Computed values

At the GGA-PBEsol level, TlGe₂SbSe₆ in P1, No. 1 shows an energy of formation of -0.24 eV/atom. At the r²SCAN level, ordered CaGe₀.₅Si₀.₅ in Amm2, No. 38 shows a volume of 24.1 Å³/atom.